Computed values

Crystal & Symmetry & measured & Method & Remark & Optical index n & Double refraction \\
\hline
defect stannite HgIn$_{2}$Te$_{4}$ & - & - & r2SCAN0 & of the electrons alone, at long wavelengths & 2.84 & 0.000228 \\
chalcopyrite CuGaS2 & I-42d & refractive index = 2.67 (chalcopyrite), size of the birefringence = 0.0057 (ne < no) & RPBE & of the electrons alone, at long wavelengths & 2.97 & 0.00915 \\
Ba2TbNbO6 & I4/m & - & PBE+D3 & of the electrons alone, at long wavelengths & 2.20 & 0.0216 \\
delafossite CuAlO2 & R-3m & - & revPBE & of the electrons alone, at long wavelengths & 2.35 & 0.303 \\